DFT results

Compound & Case & Functional & Average DOS within approximately ±0.2 eV of the Fermi level [states/eV per atom] \\
\hline
TaS$_{2}$ & isolated sheet & r²SCAN & 0.475 \\